[HSE06 on r2SCAN geometries] amorphous In-Ga-O with In:Ga = 1:1, Ga atom (bonded to 4 O; 3.78 Å from the defect) at interstitial H (charge -1; as H on metal; nearest metals In at 1.7 Å, Ga at 2.7 Å, In at 2.8 Å, Ga at 2.8 Å and Ga at 3.4 Å) (remark: such values missed their lab check; a learned potential made the glass; usually not the lowest form at this charge): C_Q(⁷¹Ga) = 18.2 MHz